Simulation summary

Compound, Case, Theory, Result
gaseous BMe2(NEt2), name: (diethylamino)dimethylborane, ωB97X-D3(BJ), E_ZPE 5.975 eV
gaseous GeH2FCl⁺, "doublet, cation of: chlorofluorogermane", ωB97X-D3(BJ), E_ZPE 0.508 eV; lowest harmonic vibrational wavenumber 152 1/cm; largest harmonic wavenumber 2284 1/cm
gaseous [(InH3)2]⁺, "doublet, in loosely held pieces, cation of: indium trihydride dimer", ωB97X-D3(BJ), E_ZPE 1.006 eV; lowest harmonic vibrational wavenumber 30 1/cm; largest harmonic wavenumber 4274 1/cm
gaseous As(CF3)3⁺, "doublet, cation of: tris(trifluoromethyl)arsine", ωB97X-D3(BJ), E_ZPE 1.184 eV